{"formula": "orthorhombic Be2CdSe3 (beryllium cadmium selenide)", "sg": "Fdd2, orthorhombic", "case": "(010) facet, 17.4 Å film", "xc": "HLE17", "calculated E_g (direct) [eV]": 3.155}
{"formula": "tetragonal TiMo5N6 (titanium molybdenum nitride)", "sg": "I4/mmm, tetragonal", "xc": "r²SCAN", "near-Fermi-level density of states (DOS, window half-width ≈ 0.4 eV) [states/eV per atom]": 0.314, "excess enthalpy over a mechanical mixture of Pm-3m MoN and Pm-3m TiN [meV atom⁻¹]": -37.66}
{"formula": "IrSnSe4", "sg": "C2/m", "xc": "r2SCAN+D3(BJ)-ATM", "near-Fermi-level density of states (DOS, window half-width ≈ 0.2 eV) [states/eV per atom]": 0.633}
{"formula": "rhombohedral RbTlI2 (rubidium thallium iodide)", "sg": "R3m, rhombohedral", "case": "substitutional Pb impurity at the Tl site, 1 in 7", "xc": "EV93", "total spin magnetic moment of the cell [μ_B]": 0.998, "maximum atom-resolved spin moment [μ_B]": 0.305}
{"formula": "Li4Ca2MgSi2N6", "sg": "C2/m", "xc": "GGA-PBEsol", "calculated widest band gap in the vicinity of the Fermi level [eV]": 3.240, "calculated E_LUMO − E_HOMO [eV]": 3.240}
{"formula": "tetragonal Sc3ZrSb2 (scandium zirconium antimonide)", "sg": "P-4m2, tetragonal", "case": "neutral Sb-on-Sc antisite defect (5-fold site), 24-atom cell", "xc": "r²SCAN", "mean radial displacement of the defect's first coordination shell (positive outward) [angstrom]": 0.094, "max. displacement of host atoms [angstrom]": 0.108}
{"formula": "monoclinic MnGeO3", "sg": "C2/c, monoclinic", "case": "(001) facet, 10.3 Å film", "xc": "r²SCAN", "remark": "not the ground state", "surface energy γ [J m⁻²]": 1.08}
{"formula": "Sn2PbTeO4Br2", "sg": "Amm2", "xc": "MACE-MPA-0 (machine-learned potential)", "VRH shear modulus G [GPa]": 17.46, "Young's modulus (Voigt–Reuss–Hill average) [GPa]": 46.73, "maximum zone-centre phonon frequency ω_max of the modelled cell [cm-1]": 488.2, "Voigt-Reuss-Hill Poisson ratio ν_VRH": 0.338, "polycrystalline longitudinal sound velocity [km s⁻¹]": 3.332, "v_t (polycrystal) [km s⁻¹]": 1.647}
{"formula": "orthorhombic Ba-Mg compound Ba4Mg3", "sg": "Cmmm, orthorhombic", "case": "substitutional Pb impurity at the Mg site, 1 in 12", "xc": "r²SCAN", "ΔE_sub [eV]": -1.38}
{"formula": "hcp Fe", "sg": "P63/mmc, hexagonal", "case": "substitutional Be, 1 in 36", "xc": "r²SCAN", "remark": "doubtful: the cells may be in different spin or electronic states, so their differences needn't come from the stated change", "ΔE_sub [eV]": -17.25}
{"formula": "tetragonal LiBaOH", "sg": "P4/nmm, tetragonal", "xc": "r²SCAN", "lattice constant a [angstrom]": 3.900, "c-axis lattice parameter [angstrom]": 7.677}
{"formula": "KCu4S3", "sg": "P4/mmm", "case": "neutral Cu vacancy, 32-atom cell, from the pure elements", "xc": "PET-MAD-S 1.6 (machine-learned potential)", "formation energy E_f [eV]": 0.39}